First-principles data

Within GW (G₀W₀@PBE), GeSiO4 (Cmmm) is found to have a calculated smallest direct gap of 5.551 eV. Within PBE0@PBE, BiSbSeTe2 (R3m) is found to have a calculated smallest direct gap of 0.390 eV. Within DFT-PBEsol, a sheet of Mg2SnBr6 (under an in-plane biaxial strain of -0.8%) is found to have a calculated smallest direct gap of 3.189 eV. Within DFT-r2SCAN, a sheet of Si3H (+1% biaxial strain in its plane) is found to have a calculated smallest direct gap of 1.658 eV.